Calculated properties

Compound, System, Functional, Remark, "Surface energy (mean of both faces, relative to the crystal and free NH3 at 0 K) [J/m²]", Energy relative to the bulk monoclinic (P21/c) phase and free NH3 at 0 K [meV per cation], "Energy change from the bare film (per NH3 taken up, negative if favorable) [eV]"
free-standing (010) slab of monoclinic (P21/c) ZrO2 with 6 cation layers, 2 NH3 adsorbed on each surface per 27 Å² cell, r2SCAN on r2SCAN+rVV10 geometries, not checked against measurements, 0.7, 187.6, -0.598